Computed values

compound & case & method & remark & quadrupole coupling eQVzz/h of ¹⁷O [MHz] \\
\hline
m-HfO$_{2}$ & nitrogen-niobium pair (N$_{O}$–Nb$_{Hf}$), charge +1, spin 1/2, on the O site with 3 Hf at a mean 2.08 Å, about C1 symmetry, nucleus: O with 3 Hf at 2.04 to 2.13 Å, 2.79 Å from the atom with the most spin & DD-PBE0 on HSE06 geometries & this charge is never the stable one; the sign means little, as η is near 1 & 0.61 \\